Simulation summary

Calculations on gaseous Co(Si(OH)3)Cp with ωB97X-D3(BJ) (remark: a ground state's spin is unsure) yield a total dipole moment of 2.00 D.
Calculations on the reactant complex of the gas-phase reaction Hf(CH3O)(MeCp)2(CH3) + HOSiH2OSiH2OH → Hf(OSiH2OSiH2OH)(CH3O)(MeCp)2 + CH4 (singlet; path: direct proton transfer from the second OH; second reactant: a molecular model of a pair of neighbouring silanols; surface modeled: silica) with ωB97X-D3(BJ) yield an entropy relative to the separated reactants at 298 K and 1 bar of -215.3 J/(mol K) and a sum of Hirshfeld atomic charges Σq over the fragment from reactant 1 of 0.18 e.
Calculations on the Rh(cod)(Cp)* → Rh(cyclo-CCH$_2$CH$_2$CHCHCH$_2$CH$_2$CH)(Cp)* + H* step on Rh(211) (cod: 1,5-cyclooctadiene) with harmonic transition-state theory on RPBE//rev-vdW-DF2 (remark: an adsorbate's ring lies on the surface, and has nearly left its metal) yield a log10 of the reverse reaction rate per site in s⁻¹ at unit coverages and 300 °C of -6.5.
With HSE06 ΔSCF on r2SCAN geometries, we obtain for a Ga atom (with a share of the trapped electrons; neighbours O at 1.90, 1.90, 1.93 and 1.95 Å; nearest metal In at 2.96 Å; 1.85 Å from the defect) at an O vacancy (charge 0; the missing O was bonded to 3 In and 1 Ga; nearest metals In at 1.7 Å, Ga at 1.8 Å, In at 2.2 Å, In at 2.6 Å and Ga at 3.0 Å) in amorphous In-Ga oxide (In:Ga = 1:1) (remark: not checked against measurements; a learned potential made the glass) a Ga 2p BE shift vs. mean Ga BE of the defect-free film of -0.63 eV.
Calculations on a surface O atom (bonded to H and 2 Al, and to Mg of the adsorbate; 0.1 Å above the adsorbate-free surface's top heavy atom) beside the adsorbed product of the step O-H* + O-Mg(C5H5)* → (O)2Mg* + CpH (earlier: MgCp2 binds at O-H and loses Cp as CpH) on α-Al$_2$O$_3$ (0001) (hydroxylated, bridging OH: 15.3 nm⁻²) (surface concentration Γ = 0.73 nm⁻²) with r2SCAN on r2SCAN+rVV10 geometries (remark: the product may have lower forms) yield an initial-state Bader charge of O (no core hole) of -1.54 e and a Bader charge on O in the core-hole state, including the charge of the hole of -0.92 e.
Calculations on the Langmuir–Hinshelwood reaction of Ta(CH$_3$)$_2$(NH$_2$)Cl$_2$* with H* yielding Ta(CH$_3$)(NH$_2$)Cl$_2$* and CH$_4$* on N-terminated epsilon-TaN(10$\bar{1}$1) with rev-vdW-DF2 (remark: this method missed its lab check; a bond is so stretched that an adsorbate may be little more than its pieces; the barrier may be far too high, as the path may not begin at the reactant's lowest pose) yield a ΔE‡ from the separately adsorbed reactants of 1.64 eV.
With HISS, we obtain for a Pt$_{\mathrm{Zr}}$ center in m-ZrO$_2$ (spin magnetic moments of 0 and 1 μB in charge states -2 and -3, respectively) (remark: one charge is never the lowest (negative U)) a mass-weighted structural difference ΔQ = (Σ m$_i$ ΔR_i²)^½ between charge states -2 and -3 of 2.49 amu^½ Å and a largest atom displacement on changing charge state, -2/-3 of 0.32 Å.
Calculations on B diffusion along the coincidence interface of Ru(0001) with Ta-terminated WC-type TaN(0001) (coincidence-site match of 16:13 surface cells, θ = 13.9°, TaN strain 2.2%, 2.2%) with DFT-r2SCAN (remark: this method missed its lab check; an idealized interface) yield an activation energy Q for diffusion parallel to [2$\bar{1}$$\bar{1}$0], incl. any defect formation of 2.75 eV, an activation energy Q for diffusion parallel to [01$\bar{1}$0], incl. any defect formation of 2.75 eV, an activation energy in the easiest direction minus the bulk value of 1.00 eV and an activation energy in the easiest direction minus the bulk value, plus the segregation energy of -0.74 eV.
Calculations on a Fe$_{\mathrm{Al}}$ center in rhombohedral AlLaO$_3$ with DFT-HSE06 (remark: may be too deep; less sure for a partly filled d or f shell; r2SCAN misplaces the host's 4f levels; the host's gap may be too narrow; this method missed its lab check) yield an E(0/−1) - E$_{VBM}$ of 3.68 eV and an E$_{CBM}$ - E(0/−1) of 1.80 eV.
Calculations on an O atom (neighbours Ga at 1.83 Å (which has 4 O), Ga at 1.85 Å (4 O), Ga at 1.85 Å (4 O)) in Ga$_2$O$_3$ in the amorphous phase (non-defective cell, melt-quench realization 8) with HSE06 ΔSCF on r2SCAN geometries (remark: not checked against measurements; a learned potential made the glass) yield an O 1s BE shift vs. mean O BE of the defect-free film of 0.66 eV.
With DFT-r2SCAN, we obtain for an extra Co atom in amorphous SiOₓ with x = 1.5 (charge 0, mean over cells) (remark: not checked against measurements; the glass is a bond-switching model) a barrier to diffuse 10 Å from its lowest-energy site of 1.77 eV.
With RPBE//r2SCAN+rVV10, we obtain for the reaction HCl(g) → HCl(surface, split or whole) on hydroxylated MgO(111), with 13.1 bridging OH per nm², after adsorbing 6.6 HCl per nm² (0.92 nm² cell) (remark: not checked against measurements; a rebuilt layer, which a real surface needn't reach) a coverage-averaged reaction energy, 0 → this coverage of -0.47 eV and a mean reaction energy between 4.4 nm⁻² and this coverage of -0.67 eV.